MS1 run on Ta4SbS7 (C2/m), close pair (remark: doubtful: it includes the strain energy of another functional's geometry) finished: pair binding energy (negative = bound) = -0.520 eV